Computed values

Crystal & Symmetry & System & Method & Mean electron effective mass [m_e] \\
\hline
cubic perovskite CsCaBr3 & No. 221 & - & r2SCAN & 0.35 \\
rhombohedral Na2SnWO6 & No. 148 & - & LAK & 0.75 \\
trigonal ordered AlAs0.5Sb0.5 & No. 156 & - & PW91 & 0.10 \\
cubic CsPbBr3 & No. 221 & +0.75% shear, axes [001] and [110] & PBE & 0.23 \\